CrMo3 [#223], neutral vacancy on the Mo sublattice, 32-atom cell, Mo-rich | DFT-PBEsol | formation enthalpy 3.56 eV
Ni3Si4 [#12], (010) surface plane, 5.4 Å film | DFT-PBEsol | work function φ 4.90 eV
ilmenite-type magnesium metagermanate, (10-11) surface plane, 8.2 Å film | vdW-DF-cx | valence band maximum below the vacuum level 5.97 eV
SeTi3 [#63], (010) surface plane, 14.1 Å film | DFT-HSE06 | work function φ 3.66 eV
CoNiPt2 [#166], (11-20) surface plane, 4.0 Å film | PBEsol+DMFT | highest long-lived on-site d-electron moment in the paramagnetic (PM) phase 1.867 μ_B | maximum equal-time d-shell moment 1.997 μ_B
FeLiO6Si2 pyroxene [#15], (110) surface plane, 12.6 Å film | DFT-PBEsol (remark: not the ground state) | net magnetic moment μ 0.50 μB/atom
Ge2NbSb2V [#99], neutral Sb-on-vanadium antisite defect, 24-atom cell | DFT (LDA) | electronic density of states near the Fermi level (within about 0.4 eV) 0.490 states/eV per atom
LiCaAs [P4/nmm], (001) surface, 13.7 Å film | HISS | electron affinity χ 1.32 eV
As3K2 [#69] | r2SCAN+D3(BJ) | computed largest energy gap near the Fermi level 0.630 eV | computed energy separation between the highest filled and lowest empty states 0.630 eV
rock-salt GaN [Fm-3m], (110) surface, 13.4 Å film | DFT-r2SCAN | specific surface energy 2.08 J/m²
MnNi7 [#225], Fe substitutional on Mn, 1 in 4 | optPBE-vdW | electronic density of states near the Fermi level (within about 0.4 eV) 1.239 states/eV per atom | spin polarization ratio near the Fermi energy -47.05 % | M_tot per cell 30.14 μ_B | largest local spin magnetic moment μ_spin 3.247 μ_B
FeAuSb4 [P2/m] | DFT-r2SCAN | min. internuclear distance 2.450 Å